Computed values

We ran ωB97M-V//ωB97X-D3(BJ) on gaseous Ir(hfac)(C2H4)2 (name: bis(ethylene)(hexafluoroacetylacetonato)iridium) and found that its C 2p share of the extra electron's orbital in the relaxed anion is 61 %, its O 2p share of the extra electron's orbital in the relaxed anion is 29 %, its F 2p share of the extra electron's orbital in the relaxed anion is 4 %, its share of the extra electron's orbital in the relaxed anion that lies outside the free atoms' occupied shells is 4 % and its root-mean-square radius of the extra electron's orbital in the relaxed anion is 2.0 Å.

We ran ωB97M-V//ωB97X-D3(BJ) on gaseous CH2Br (name: bromomethyl radical) and found that its C 2p share of the extra electron's orbital in the relaxed anion is 68 %, its C 2s share of the extra electron's orbital in the relaxed anion is 14 %, its Br 4p share of the extra electron's orbital in the relaxed anion is 14 % and its root-mean-square radius of the extra electron's orbital in the relaxed anion is 1.6 Å.

When gaseous B(allyl)Cl2 (name: (allyl)dichloroborane) is calculated with ωB97M-V//ωB97X-D3(BJ), the C 2p share of the extra electron's orbital in the relaxed anion is 79 %, the H 1s share of the extra electron's orbital in the relaxed anion is 8 %, the B 2s share of the extra electron's orbital in the relaxed anion is 4 %, the Cl 3p share of the extra electron's orbital in the relaxed anion is 4 % and the root-mean-square radius of the extra electron's orbital in the relaxed anion is 1.7 Å.

When gaseous Si(vinyl)F3 (name: trifluoro(vinyl)silane) is calculated with ωB97M-V//ωB97X-D3(BJ) (remark: the ion is at best metastable), the C 2p share of the extra electron's orbital in the relaxed anion is 81 %, the Si 3p share of the extra electron's orbital in the relaxed anion is 10 %, the share of the extra electron's orbital in the relaxed anion that lies outside the free atoms' occupied shells is 6 % and the root-mean-square radius of the extra electron's orbital in the relaxed anion is 1.9 Å.

When gaseous Htfac (name: trifluoroacetylacetone (enol)) is calculated with ωB97M-V//ωB97X-D3(BJ), the C 2p share of the extra electron's orbital in the relaxed anion is 64 %, the O 2p share of the extra electron's orbital in the relaxed anion is 24 % and the root-mean-square radius of the extra electron's orbital in the relaxed anion is 2.0 Å.

When gaseous CMe (name: methylcarbon) is calculated with ωB97M-V//ωB97X-D3(BJ), the C 2p share of the extra electron's orbital in the relaxed anion is 89 %, the H 1s share of the extra electron's orbital in the relaxed anion is 10 % and the root-mean-square radius of the extra electron's orbital in the relaxed anion is 1.5 Å.

We ran ωB97M-V//ωB97X-D3(BJ) on gaseous GeCl3(acac) (name: (acetylacetonato)trichlorogermane) and found that its C 2p share of the extra electron's orbital in the relaxed anion is 68 %, its O 2p share of the extra electron's orbital in the relaxed anion is 18 %, its H 1s share of the extra electron's orbital in the relaxed anion is 9 % and its root-mean-square radius of the extra electron's orbital in the relaxed anion is 2.0 Å.

When gaseous CFBrI (name: bromofluoroiodomethyl radical) is calculated with ωB97M-V//ωB97X-D3(BJ), the C 2p share of the extra electron's orbital in the relaxed anion is 29 %, the I 5p share of the extra electron's orbital in the relaxed anion is 28 %, the C 2s share of the extra electron's orbital in the relaxed anion is 18 %, the Br 4p share of the extra electron's orbital in the relaxed anion is 16 %, the F 2p share of the extra electron's orbital in the relaxed anion is 6 % and the root-mean-square radius of the extra electron's orbital in the relaxed anion is 2.0 Å.